Compound, Case, Method, Remark, Net p spin on the atom (in its PAW sphere) [electrons]
alpha-quartz SiO2, "defect pair of germanium substituting for silicon and an oxygen vacancy, charge -1, spin 1/2, about C1 symmetry, nucleus: O with 2 Si at 1.60 to 1.66 Å, 3.45 Å from the atom with the most spin", hybrid DFT (HSE06), "a lower, rearranged state exists", 0.006